compound & symmetry & method & result \\
\hline
KV2O2F5 & I4/mmm & GGA-PBEsol & bandwidth of the frontier d states 1.23 eV; largest transfer integral within the frontier d-band manifold 0.146 eV; dimensionality of the strong-hopping network 2; spread of the on-site energies of the frontier d orbitals 0.00 eV \\
Mn3TiO6 & R3 & r2SCAN+U & maximum atomic magnetic moment μ_max 4.12 μB; spontaneous magnetization 0.33 T; energy of the lowest non-ferromagnetic order relative to the ferromagnetic state -23 meV per magnetic atom \\
RbNbO3 & Imma & r²SCAN & total magnetic moment per atom 0.00 μB/atom \\
Fe(HF2)F2 & Cc & r2SCAN+U & mass per unit volume 3.38 g/cm³ \\